First-principles data

HSE06 gives Co$_\text{i}$ in 2H-molybdenum diselenide (remark: a lower state may be missing; this method missed its lab check) a highest stable charge state of 1 e.
r2SCAN + Landauer transport predicts that Co substituting for Al at the Σ11 (113)[1-10] symmetric tilt grain boundary in L12 Al3Sc (0.9 solute atoms per nm²) (remark: this method missed its lab check on pure metals' clean boundaries; the solute hardly binds there; the solute's site lies off the boundary plane; what a magnetic solute adds depends strongly on the functional; the functionals differ on the solute's moment; may not be converged) has a spin-up channel area-specific resistance of 3.53 fΩ m² and a spin-down RA product of 3.55 fΩ m².